DFT results

r2SCAN predicts that MgZr2Ir2 (Immm) has a zz component of the Mg electric-field-gradient tensor in its principal axis system of 3.67 ×10²¹ V/m², an asymmetry parameter of the electric field gradient at Mg of 0.64, a magnitude of the Mg quadrupole coupling constant of 17.6 MHz, a highest NQR transition frequency for Mg of 4.95 MHz, a zz component of the Zr electric-field-gradient tensor in its principal axis system of -2.33 ×10²¹ V/m² and an asymmetry parameter of the electric field gradient at Zr of 0.84.
r2SCAN gives Cs2(PF6)I (R-3m) a zz component of the I electric-field-gradient tensor in its principal axis system of -2.72 ×10²¹ V/m², an asymmetry parameter of the electric field gradient at I of 0.00, a magnitude of the I quadrupole coupling constant of 45.2 MHz and a highest NQR transition frequency for I of 13.6 MHz.